| formula | space group | system | method | remark | work function [eV] |
|---|---|---|---|---|---|
| MgTiAu4 | - | (010) film, t_film ≈ 9 Å, surface ∥ parent {001}_tet, Ag replacing the outermost Au | DFT (PBEsol) | - | 4.53 |
| TiW4 | I4/m | (110) facet, 5.0-Å-thick slab | MS-PBEl | - | 4.04 |
| AgIn8 | I4/mmm | (110) facet, 13.9-Å-thick slab | DFT (PBEsol) | - | 4.15 |
| BaPd2Sb2 | P4/nmm | (100) facet, 7.1-Å-thick slab | DFT (PBEsol) | - | 3.80 |
| AuAgSn2 | P21/m | (001) surface, 21.1 Å film | vdW-DF | - | 4.01 |
| NaRuBi2O6 | P21/c | (001) facet, 16.0-Å-thick slab | DFT (PBEsol) | not the ground state | 4.11 |
| Pt2B | Fddd | (010) facet, 10.7-Å-thick slab | DFT (PBEsol) | - | 5.43 |
| V8Mo | I4/mmm | (100) facet, 17.9-Å-thick slab | HISS | - | 3.50 |
| BaPt2In | P63/mmc | (10-10) facet, 12.0-Å-thick slab | DFT (PBEsol) | - | 3.64 |
| W2IrRh | - | (110) film, about 8 Å thick, with Cu for the outermost Rh | hybrid DFT (HSE06) | - | 4.48 |
| SrAg2GaSn | Imm2 | (010) facet, 6.7-Å-thick slab | BLYP | - | 3.05 |
| Nb4VMn5 | P4/mmm | (110) facet, 6.3-Å-thick slab | r2SCAN+rVV10 | doubtful | 4.50 |